cesium hexachlorotitanate (Fm3̄m, #225); r2SCAN+rVV10; formation enthalpy -2.24 eV per atom [lab value: formation enthalpy = -1797 kJ/mol]
rubidium cadmium oxide (Rb₂Cd₃O₄) (C2/c, #15); DFT-r2SCAN; formation enthalpy -1.25 eV per atom
Li3ClF6 (Cm); DFT-HSE06; formation enthalpy -2.00 eV per atom
hafnium lead hydride (Hf₂PbH₂) (P3̄m1, #164); rev-vdW-DF2; formation enthalpy -0.19 eV per atom
hafnium iodide (HfI) (P4/nmm, #129); rev-vdW-DF2; formation enthalpy -0.17 eV per atom
Th2MgTe (Fm-3m); DFT-PBEsol; formation enthalpy -0.28 eV per atom
Ra2PdZrO6 (R-3m); DFT-r2SCAN; formation enthalpy -2.50 eV per atom
cesium dimolybdate (C2/c, #15); DFT-r2SCAN; formation enthalpy -2.24 eV per atom [lab value: Cs2Mo2O7 (phase not stated): formation enthalpy = -550.3 kcal/mol (298.15 K, solution calorimetry)]
Fe2BeSi (P4/mmm); DFT-r2SCAN; formation enthalpy -0.11 eV per atom
CoZnSn2 (P-3m1); DFT-PBEsol; formation enthalpy -0.08 eV per atom
uranium chromium boride (UCrB₄) (P6/mmm, #191); DFT-PBE; formation enthalpy -0.50 eV per atom
Sc3RuC4 (Immm); DFT-r2SCAN; formation enthalpy -0.59 eV per atom
LiInGa (Pnma); DFT-r2SCAN; formation enthalpy -0.22 eV per atom
aluminum titanium nitride (AlTiN₂) (R3̄m, #166); DFT-r2SCAN; formation enthalpy -1.57 eV per atom
bismuth copper oxide (BiCuO₂) (P2₁/m, #11); r2SCAN+D4; formation enthalpy -0.99 eV per atom
WCo2P3 (P-6m2); DFT-r2SCAN; formation enthalpy -0.48 eV per atom
Na₃H₂(OH) (Cm, #8); DFT-r2SCAN; formation enthalpy -0.76 eV per atom
Li₂Br₃(ClO₄) (P2, #3); r2SCAN+rVV10; formation enthalpy -0.70 eV per atom
BaNd2ZnO5 (I4/mcm); DFT-r2SCAN; formation enthalpy -3.04 eV per atom
cobalt(II) oxide (P6₃/mmc, #194); r2SCAN+U; formation enthalpy -1.13 eV per atom [lab value: CoO (cubic, Fm-3m): formation enthalpy = -237.9 kJ/mol (298.15 K)]
yttrium sesquichloride (C2/m, #12); r2SCAN+D4; formation enthalpy -2.22 eV per atom
thallium titanium oxide (Tl₂TiO₃) (Pnma, #62); r2SCAN+rVV10; formation enthalpy -2.09 eV per atom
mercury indium selenide (C2/m, #12); HSE06+D3; formation enthalpy -0.53 eV per atom
barium hydroxychloride (P6₃mc, #186); DFT-r2SCAN; formation enthalpy -2.33 eV per atom [lab value: BaCl2Ba(OH)2 (phase not stated): formation enthalpy = -1824.4 kJ/mol (298 K)]